Simulation summary

HfPt$_{2}$Se$_{4}$S$_{2}$ (P1, No. 1)
functional: rev-vdW-DF2
remark: doubtful: the cells may differ in a second way, such as a distortion that only some of them made, so their differences needn't come from the stated change
mean atomic volume: 21.7 Å3/atom